With SOGGA, we obtain for the Cᵢ× defect in AgGa₇ (space group Fm3̄m, No. 225) (32-atom cell, Ga-rich) (remark: doubtful: it includes the strain energy of another functional's geometry) an energy of formation of 2.48 eV.
With SCAN, we obtain for the V_Pd× defect in Pd₃TlH (space group Pm3̄m, No. 221) (40-atom cell, from the pure elements) (remark: doubtful: it includes the strain energy of another functional's geometry) an energy of formation of 0.78 eV.